DFT results

Within DFT (PBEsol), InGaN2 (P3m1) (-1.5% uniaxial strain along [1-100]) (remark: without LO-TO splitting) is found to have a highest optical phonon frequency at Γ of 650 1/cm.
MnRh3B2C2 (P-6m2) was studied in SevenNet-l3i5 (machine-learned potential), where its formation enthalpy equals 0.14 eV atom⁻¹.
HgO₄S (Pmn2₁) was studied in DFT (PBEsol), where its compression modulus equals 64 GPa.
Within DFT (PBEsol), ordered Ta₀.₅Nb₀.₅C (P4/mmm) (-0.75% equibiaxial strain in (110)) is found to have a cell volume per atom of 10.8 Å³/atom.
Within DFT (PBEsol), Cd₃CoO₄ (Pm) is found to have an average Cd-site bond length (4 nearest neighbors) of 2.195 Å.
Within DFT (PBEsol), H₆MgTl₂Zn (Fm-3m) (+2.4% equibiaxial strain in (110)) is found to have an average electron effective mass of 0.25 m0.
C₃Si₃Sn₂Zr₂ (P3m1) was studied in DFT (LDA), where its density of states within about 0.2 eV of the Fermi energy equals 0.547 states/eV per atom.
Within DFT (r2SCAN), BeCd₄Te₈Zn₃ (Pm) is found to have an average electron effective mass of 0.14 m0.
Measurements on GaN (F-43m) find a band gap of 3.23 eV (cubic, 300 K). zincblende GaN (F-43m) was studied in hybrid DFT (HSE06), where its computed minimum direct band gap equals 3.048 eV.
HfMn₂V (Fm-3m) was studied in MACE-MPA-0 (machine-learned potential), where its formation enthalpy equals -0.19 eV atom⁻¹.
HfS₃SeZr (P3m1) (under uniaxial strain of +1% in the [0001] direction) was studied in MACE-MPA-0+D3(BJ) (machine-learned potential), where its softest optical mode frequency at q = 0 (negative if unstable) equals 22.11 1/cm.
AsB₂Sb (R3m) (+2% [0001] uniaxial strain, lateral dimensions fixed) was studied in optB88-vdW, where its computed minimum direct band gap equals 1.254 eV.
Within DFT (PBE), FeGeSn (Ima2) (ferromagnetic configuration) is found to have a lattice constant a of 5.134 Å, a unit cell dimension b of 6.272 Å, a c-axis lattice parameter of 6.244 Å, a D_calc of 8.165 g/cm3 and an average nearest-neighbor distance of 2.627 Å.
A freestanding sheet of PPbS₃ (in the unit cell of SnPS₃) was studied in HSE06@PBE, where its computed energy band gap equals 2.88 eV.
Within DFT (PBEsol), C3Si7 (I-4m2) is found to have a cell volume per atom of 14.5 Å³/atom.
Ga2Al2PAs3 (Cm) was studied in DFT (r2SCAN), where its hole conductivity effective mass (directional harmonic mean) equals 0.216 m0.
Within DFT (PBEsol), O₃SnSr (Pm-3m) (in the unit cell of SrRuO₃) is found to have a compression modulus of 259 GPa.
Ir₃O₈Ta (Cmmm) (under uniaxial strain of -0.75% in the [001] direction) was studied in DFT (PBE), where its lattice constant a equals 6.538 Å, its unit cell dimension b equals 6.648 Å, its c-axis lattice parameter equals 6.243 Å, its D_calc equals 10.84 g/cm3, its average nearest-neighbor distance equals 1.998 Å and its minimum distance from Ir to its nearest neighbors equals 1.990 Å.
Within DFT (PBE), InO₃Sc (P6₃/mmc) is found to have a computed energy band gap of 2.16 eV.
Hf₄Si₆Ta₅Zr (P3) was studied in PET-OMAD-S (machine-learned potential), where its cell volume per atom equals 16.9 Å³/atom.
O₉Ta₂Zn₄ (P-3c1) (-0.5% equibiaxial strain in (0001)) was studied in PET-MAD-S 1.6 (machine-learned potential), where its elastic strain energy equals 0.603 meV atom⁻¹ and its mean in-plane normal stress in the tension-positive convention equals -1.795 GPa.
Within PET-OMat-S+D3(BJ) (machine-learned potential), BaFe₂HfO₆ (R3) (-3.6% equibiaxial strain in (0001), other strain components zero) is found to have an elastic strain energy of 40.52 meV atom⁻¹ and a mean in-plane normal stress in the tension-positive convention of -15.58 GPa.
Within DFT (PBEsol), HgMg3S2Te2 (P3m1) is found to have a computed energy band gap of 0.50 eV.
In the lab, SrO (Fm-3m) shows a band gap of 5.8 eV. rock-salt SrO (Fm-3m) was studied in LDA+SOC, where its computed energy band gap equals 3.13 eV.